Simulation summary

DD-PBE0 on HSE06 geometries run on 4H-silicon carbide, C interstitial neighboring Sc at the Si position (Cᵢ–Sc_Si), 4H polytype, charge 0, spin 1/2, on the quasi-cubic site of Si, about Cs symmetry, nucleus: Sc with 6 C at 2.09 to 2.61 Å, part of the defect, 2.34 Å from the atom with the most spin (remark: transition-metal guests' couplings missed their lab check) finished: scandium-45 isotropic hyperfine constant = -29.9 MHz, (A∥ − a_iso)/2 for the ⁴⁵Sc nucleus = 8.19 MHz